Simulation summary

* rutile GeO₂(110) pre-fluorinated to 5.6 terminal and 5.6 bridging F per nm², with 0.9 HF per nm² subsequently adsorbed, A = 1.07 nm² per surface cell: r²SCAN+rVV10 (remark: from a provisional projection; sensitive to the slab's thickness) ⟨ICOHP⟩ of F–H bonds, added F bound to 1 H -9.38 eV, mean F-H bond order (ICOBI) for added F bonded to 1 H 0.69